Computed values

[WC] layered LiCoO2 [R-3m], -1% biaxial strain in the (10-10) plane (remark: doubtful): electron band mass = 1.51 mₑ
[DFT-PBEsol] cubic TaC, (001)-plane biaxial strain: +1.6%, cell clamped out of plane: basal-plane ρλ = 7.059 10⁻¹⁶ Ω m², ρλ product along [001] = 7.051 10⁻¹⁶ Ω m², strain energy Es = 14.80 meV atom⁻¹, average in-plane normal stress (+ tensile, − compressive) = 13.02 GPa
[PET-OMAD-S (machine-learned potential)] antifluorite K2Te: G_Hill = 6.66 GPa, modulus of elasticity (Hill average) = 17.02 GPa, C11 = 22.25 GPa, C12 = 7.98 GPa, C44 = 6.37 GPa, Poisson's ratio (Voigt–Reuss–Hill average) = 0.277
[PET-OMAD-S (machine-learned potential)] Mg2Pb [Fm-3m]: G_Hill = 25.30 GPa, modulus of elasticity (Hill average) = 62.49 GPa, C11 = 66.27 GPa, C12 = 25.83 GPa, C44 = 29.39 GPa, Poisson's ratio (Voigt–Reuss–Hill average) = 0.235; vs lab value: shear modulus = 28.4 GPa (Voigt average from measured stiffnesses), Young's modulus = 68.2 GPa, C11 = 71.7 GPa, C12 = 22.1 GPa, C44 = 30.9 GPa, Poisson's ratio = 0.21